cadmium selenide (CdSe) in F-43m, no. 216, (100) cleavage, with a stepped cut in a cell of 6.13 × 6.13 Å
functional: PBEsol on rescaled r²SCAN geometries
remark: not checked against measurements; may be of another magnetic state; may depend on the slab's thickness
relaxed cleavage energy (sum over both faces, most stable structure found in r2SCAN): 0.879 J/m^2

α-SiO2(0001) (quartz) with 9.7 geminal Si–OH groups per nm², C atom (in C6H20AlN3; bonded to 3 H and N; C-N 1.48 Å; one of 5 alike) of reacted Al(NMe2)3 (turned into C6H20AlN3 (with H2 from the slab, on O)), coverage 0.70 per nm²
functional: PBEsol ΔSCF on r²SCAN+rVV10 geometries
remark: its lab check passed, but had no case like this; other products may be lower
BE(C 1s) relative to E_vac of the surface prior to adsorption (single-line experimental calibration): 292.14 eV